DFT results

| Formula | Space group | Case | Method | Remark | Formation enthalpy [eV] |
|---|---|---|---|---|---|
| Pt4InP | P4/mmm | neutral antisite Pt on the In sublattice (Pt(In)), supercell size: 24 atoms, reference: pure elements | TM | doubtful: it includes the strain energy of another functional's geometry | 2.15 |
| CaY2Ag6 | P6/mmm | neutral H interstitial, 27-atom cell, from the pure elements | DFT (r2SCAN) | - | -0.15 |
| NbPt12Al3 | P4/mmm | neutral Pt vacancy (site 1 of 5), 32-atom cell, from the pure elements | r²SCAN+SOC | doubtful: it includes the strain energy of another functional's geometry | 1.83 |
| ScAg2Zn | P4mm | neutral antisite Sc on the Zn sublattice (Sc(Zn)), supercell size: 32 atoms, reference: pure elements | DFT (PBEsol) | - | 0.35 |
| HgZnC4N4Se4 | P1 | neutral N vacancy, 28-atom cell, from the pure elements | hybrid DFT (HSE06) | - | 3.07 |
| ordered CsNa1.5Li0.5As | Pm | neutral vacancy on the Cs sublattice (V(Cs)) (site 2 of 2), supercell size: 32 atoms, reference: pure elements | DFT (r2SCAN) | - | 1.63 |
| ordered ZnSe0.4Te0.6 | Imm2 | neutral interstitial Li atom (Li(i)), supercell size: 30 atoms, reference: pure elements | SevenNet-l3i5 (machine-learned potential) | - | -1.01 |
| ordered Hf0.8Zr0.2S1.8Se0.2 | P3m1 | neutral vacancy on the Hf sublattice (V(Hf)) (site 2 of 4), supercell size: 60 atoms, reference: pure elements | DFT (r2SCAN) | doubtful: it includes the strain energy of another functional's geometry | 6.76 |
| Ag2ZnGeTe4 | I-42m | neutral Zn-on-Ge antisite, 32-atom cell, from the pure elements | hybrid DFT (HSE06) | doubtful: it includes the strain energy of another functional's geometry | 0.07 |
| ordered Sr0.5Ca0.5SnTe2 | P2/m | neutral vacancy on the Te sublattice (V(Te)) (next to 2 Ca, 3 Sn and 1 Sr), supercell size: 32 atoms, reference: pure elements | DFT (r2SCAN) | - | 3.03 |
| AuCu2Zn | P4/mmm | neutral Cu-on-Zn antisite, 32-atom cell, from the pure elements | DFT (r2SCAN) | - | 0.32 |
| Rh6PtGa | C2/m | neutral antisite Ga on the Rh sublattice (Ga(Rh)) (next to 2 Ga, 2 Pt and 8 Rh), supercell size: 32 atoms, reference: pure elements | DFT (r2SCAN) | - | -1.04 |
| BaYCu2Ge2 | P-3m1 | neutral O interstitial, 24-atom cell, from the pure elements | DFT (PBEsol) | - | -3.51 |
| NbW3SSe7 | Pm | neutral vacancy on the W sublattice (V(W)) (site 1 of 3), supercell size: 24 atoms, reference: pure elements | DFT (r2SCAN) | doubtful: it includes the strain energy of another functional's geometry | 3.64 |
| Zr4C2NO | R-3m | neutral interstitial H atom (H(i)), supercell size: 32 atoms, reference: pure elements | OFR2 | doubtful: it includes the strain energy of another functional's geometry | 0.47 |
| HfPd2Au | P4/mmm | neutral antisite Hf on the Au sublattice (Hf(Au)), supercell size: 32 atoms, reference: pure elements | hybrid DFT (HSE06) | doubtful: it includes the strain energy of another functional's geometry | 0.69 |
| SrBi2O6 | P63/mcm | neutral vacancy on the Bi sublattice (V(Bi)), supercell size: 36 atoms, reference: pure elements | DFT (r2SCAN) | - | 10.64 |
| PtPd5 | C2/m | neutral interstitial H atom (H(i)), Pt-rich environment, 36 atoms per supercell | PET-OMat-S (machine-learned potential) | - | 0.01 |
| ordered Cs2Cd0.5Zn0.5Pb | C2/m | neutral vacancy on the Cd sublattice (V(Cd)), supercell size: 32 atoms, reference: pure elements | DFT-LDA | doubtful: it includes the strain energy of another functional's geometry | 0.94 |
| ordered WS0.5Se0.5Te | P3m1 | neutral vacancy on the Se sublattice (V(Se)), supercell size: 24 atoms, reference: pure elements | r²SCAN+rVV10 | - | 3.79 |
| Na2LiTlCl6 | R3 | neutral antisite Na on the Tl sublattice (Na(Tl)), supercell size: 40 atoms, reference: pure elements | optB88-vdW | doubtful: it includes the strain energy of another functional's geometry | 1.07 |
| Y3Sc2 | R-3m | neutral Y vacancy (next to 3 Sc and 9 Y), 35-atom cell, Y-rich | r²SCAN+SOC | doubtful: it includes the strain energy of another functional's geometry | 1.79 |
| ordered W0.625Mo0.375 | Pmm2 | neutral vacancy on the W sublattice (V(W)) (site 1 of 5), W-rich environment, 32 atoms per supercell | r²SCAN+SOC | doubtful: it includes the strain energy of another functional's geometry | 3.56 |
| Ti2Co4Al3 | P-3m1 | neutral Co vacancy (14-fold site), 36-atom cell, from the pure elements | DFT (r2SCAN) | doubtful: the cell's symmetry or starting geometry may have kept it from a lower structure | 2.06 |